Crystal, Symmetry, Method, Bulk modulus [GPa]
Co4 Hf1 Si4 Zr1, "C2/m, monoclinic", SevenNet-0 (machine-learned potential), 174